DFT results

Compound, Space group, Case, Method, Strain normal to the (0001) plane [%]
rhombohedral perovskite AlLaO₃, -, +2% equibiaxial strain in (0001), DFT (PBEsol), -0.916
AlVC2, P3m1, -1% biaxial strain in the (0001) plane, DFT (PBEsol), 0.591